Q: What does DFT-PBE give for GaAl4Sb5 [Cm] (-1.2% equibiaxial strain in (100))?
A: The maximum distance from Sb to its first-shell neighbors is 2.695 Å and the (100) out-of-plane strain is 0.766 %.

Task: estimate the DFT-PBEsol result for Al4P2AsSb [Pmm2] (at 2 GPa).
Answer: maximum distance from Sb to its first-shell neighbors 2.592 Å and relative volume change -2.555 %

Task: estimate the rev-vdW-DF2 result for CuSb4AlTe8 [C2/m] (under uniaxial strain of -2% in the [010] direction).
Answer: maximum distance from Sb to its first-shell neighbors 3.320 Å and average lateral strain 0.642 %

Task: estimate the PBE+D3(BJ) result for Sb2Se3 [Pnma] (+3% uniaxial strain along [010]).
Answer: maximum distance from Sb to its first-shell neighbors 3.125 Å and average lateral strain -1.018 %

Task: estimate the DFT-PBEsol result for Pd3Cd3Sb2 [Pm] (+3% equibiaxial strain in (010)).
Answer: maximum distance from Sb to its first-shell neighbors 3.429 Å and (010) out-of-plane strain -3.847 %

Task: estimate the r2SCAN+D3(BJ) result for Bi3SbTe6 [Pm] (under uniaxial strain of -1.2% in the [100] direction).
Answer: maximum distance from Sb to its first-shell neighbors 3.238 Å and average lateral strain 0.409 %

Task: estimate the DFT-r2SCAN result for Ga3Al3As5Sb [Cm] (+1% equibiaxial strain in (001)).
Answer: maximum distance from Sb to its first-shell neighbors 2.627 Å and (001) out-of-plane strain -0.451 %

Q: What does DFT-PBEsol give for Al3As2Sb [Imm2] (+2.4% uniaxial strain along [100])?
A: The maximum distance from Sb to its first-shell neighbors is 2.659 Å and the average lateral strain is -0.635 %.

Q: What does DFT-PBE give for AuAg8In2Sb [Amm2] (-0.8% equibiaxial strain in (001))?
A: The maximum distance from Sb to its first-shell neighbors is 3.313 Å and the (001) out-of-plane strain is 1.014 %.

Task: estimate the DFT-PBEsol result for InGa2AlSb4 [Pmm2] (-1.5% equibiaxial strain in (100)).
Answer: maximum distance from Sb to its first-shell neighbors 2.778 Å and (100) out-of-plane strain 1.036 %

Task: estimate the DFT-PBEsol result for TaSbO5 [P2/m] (+1.2% equibiaxial strain in (001)).
Answer: maximum distance from Sb to its first-shell neighbors 2.073 Å and (001) out-of-plane strain -0.608 %

Task: estimate the DFT-PBE result for CdSb [Pbca] (-3% equibiaxial strain in (010)).
Answer: maximum distance from Sb to its first-shell neighbors 3.117 Å and (010) out-of-plane strain 2.901 %

Task: estimate the DFT-PBE result for BaZrSb6 [C2/m] (-2.4% biaxial strain in the (001) plane).
Answer: maximum distance from Sb to its first-shell neighbors 3.059 Å and (001) out-of-plane strain 2.870 %

Q: What does DFT-PBEsol give for Ga5As4Sb [Cm] (under uniaxial strain of +3% in the [010] direction)?
A: The maximum distance from Sb to its first-shell neighbors is 2.629 Å and the average lateral strain is -0.736 %.

Task: estimate the DFT-r2SCAN result for AlBNSb [Cm] (-2.25% uniaxial strain along [010]).
Answer: maximum distance from Sb to its first-shell neighbors 2.258 Å and average lateral strain 0.706 %

Q: What does DFT-PBE give for Cu2Mn2AsSb [P2_1/m] (under uniaxial strain of -3% in the [100] direction)?
A: The maximum distance from Sb to its first-shell neighbors is 2.978 Å and the average lateral strain is 1.445 %.

Q: What does DFT-PBEsol give for Au2PbPSb [Amm2] (under uniaxial strain of +2.4% in the [010] direction)?
A: The maximum distance from Sb to its first-shell neighbors is 2.568 Å and the average lateral strain is -0.309 %.

Task: estimate the DFT-PBE result for La2Au3Sb [Pmm2].
Answer: maximum distance from Sb to its first-shell neighbors 2.787 Å

Q: What does DFT-PBEsol give for Ga6P4SbAs [Pm] (-1.2% biaxial strain in the (001) plane)?
A: The maximum distance from Sb to its first-shell neighbors is 2.588 Å and the (001) out-of-plane strain is 0.566 %.

Task: estimate the DFT-PBEsol result for GaAlAsSb [Pmm2].
Answer: maximum distance from Sb to its first-shell neighbors 2.631 Å

Q: What does DFT-PBEsol give for In3AlN2Sb2 [Pmm2] (-2.4% uniaxial strain along [010])?
A: The maximum distance from Sb to its first-shell neighbors is 3.298 Å and the average lateral strain is 0.995 %.

Task: estimate the DFT-PBE result for NaSb [P2_1/c] (under uniaxial strain of +3% in the [100] direction).
Answer: maximum distance from Sb to its first-shell neighbors 3.475 Å and average lateral strain -0.971 %

Q: What does DFT-PBE give for In3As2Sb [Imm2] (under uniaxial strain of -2% in the [100] direction)?
A: The maximum distance from Sb to its first-shell neighbors is 2.860 Å and the average lateral strain is 0.525 %.

Task: estimate the DFT (LDA) result for Al3AsSb2 [Imm2] (+2.4% biaxial strain in the (001) plane).
Answer: maximum distance from Sb to its first-shell neighbors 2.678 Å and (001) out-of-plane strain -2.549 %